DFT results

Compound  Space group  Case  Method  Remark  Result
HfZrTi2N4  R-3m  (11-20) surface, 4.7 Å film  DFT (r2SCAN)  -  density of states within about 0.2 eV of the Fermi level 0.571 states/eV per atom
La2Pt4AlSi3  C222, #21  substitutional lead impurity at the silicon site (4-fold site), site fraction 1/9  DFT (r2SCAN)  -  substitution energy 1.36 eV
Al4NP3  R3m, #160  (11-20) surface, 9.2 Å thick layer  HISS  -  electron affinity 4.17 eV
Sc6RuCo  I4/mmm, #139  -  DFT (r2SCAN)  doubtful  elastic constant C44 45.63 GPa; Poisson's ratio (Hill average) 0.277; longitudinal speed of sound in a polycrystal 5.404 km/s; transverse speed of sound in a polycrystal 3.001 km/s; elastic Debye temperature 362.1 K
Sc4GaAl2N7  Cm  neutral Sc vacancy (site 1 of 4), 28-atom cell  r2SCAN+rVV10  doubtful: the moment doesn't fit the electron count, so bands are partly filled on this k-mesh  net spin moment of the cell 2.38 μB; largest spin moment on one atom 0.390 μB
MgLi3  Pm-3m, #221  substitutional mercury impurity at the lithium site, site fraction 1/24  SOGGA  doubtful  substitution energy -1.04 eV
Na2SnBr4  Cmmm, #65  substitutional lead impurity at the tin site, site fraction 1/4  DFT (r2SCAN)  -  computed widest gap near the Fermi level 2.978 eV; computed gap between filled and empty levels 2.978 eV
MAX-phase Zr2InN  -  -  hybrid DFT (HSE06)  -  density of states within about 0.4 eV of the Fermi level 0.327 states/eV per atom
LaY2Ir7Cu2  C2/m, #12  substitutional lutetium impurity at the yttrium site, site fraction 1/6  DFT (r2SCAN)  -  lattice constant a 9.223 Å; lattice constant b 5.325 Å; lattice constant c 8.963 Å; mean distance from the doped site to its 16 nearest neighbours 3.156 Å; change in volume per atom -0.248 %
Ba3CrN3  P63/m, #176  -  DFT-PBEsol  -  volume 22.4 Å³/atom
WRu2Zn  Fm-3m, #225  neutral zinc vacancy, simulation box of 32 atoms  PBEsol+DMFT  -  largest lasting moment of a d shell in the paramagnet 0.070 μB; largest instantaneous moment of a d shell 1.487 μB
Ba3MgO  Pm-3m, #221  substitutional zinc impurity at the magnesium site, site fraction 1/8  vdW-DF3-opt1  -  density of states within about 0.4 eV of the Fermi level 0.948 states/eV per atom
ordered CoAl0.5Ga1.5  Pn-3m, #224  -  WC  -  density of states within about 0.4 eV of the Fermi level 0.614 states/eV per atom
CaFeIrP2  I-4m2, #119  neutral iridium vacancy, simulation box of 25 atoms  DFT (r2SCAN)  -  density of states within about 0.4 eV of the Fermi level 0.431 states/eV per atom
CaN6  Fddd  Se substituting for N (3-fold site), 2.08% Se  hybrid DFT (HSE06)  -  lattice constant a 5.995 Å; lattice constant b 11.19 Å; lattice constant c 11.67 Å; mean distance from the doped site to its nearest neighbour 2.003 Å; change in volume per atom 3.893 %
KHSe3  P-1, #2  (001) surface, 18.9 Å thick layer  HSEsol  -  computed band gap 1.68 eV
RbMnO2  P-1, #2  neutral oxygen vacancy (site 4 of 6), simulation box of 24 atoms  LDA+U  not the ground state; doubtful: a missing or small moment may come from starting with too little spin, or none  net spin moment of the cell 24 μB; largest spin moment on one atom 4.226 μB
La3NiIr2Zn3  P-62m, #189  -  LAK  doubtful: it includes the strain energy of another functional's geometry  formation energy -0.58 eV/atom
TiCo2Al  Imm2, #44  (100) surface, 4.6 Å thick layer  DFT (r2SCAN)  doubtful  work function 3.99 eV
La2CoAlO6  R-3, #148  (11-20) surface, 10.7 Å thick layer  HISS  doubtful: it includes the strain energy of another functional's geometry  surface energy 1.57 J/m2
CeNiSi4  Cmcm, #63  -  DFT (LDA)  doubtful: it includes the strain energy of another functional's geometry  formation energy -0.50 eV/atom
CsGdMnSe3  Cmcm  I substituting for Se (next to 2 Mn), 1 in 18  hybrid DFT (HSE06)  not the ground state  computed widest gap near the Fermi level 1.689 eV; net spin moment of the cell 71 μB; largest spin moment on one atom 6.888 μB
YZn2Ga2  P4/nmm  neutral Ga-on-Zn antisite (4-fold site), 30-atom cell  DFT (r2SCAN)  -  mean outward shift of the defect site's first shell of neighbours 0.029 Å; largest shift of a host atom 0.034 Å
Sr2SnSb2  P4/mbm, #127  -  DFT (r2SCAN)  -  lattice constant a 8.333 Å; lattice constant c 4.727 Å; density 5.438 g/cm³; mean distance to the nearest neighbour 3.203 Å; shortest distance between two atoms 3.057 Å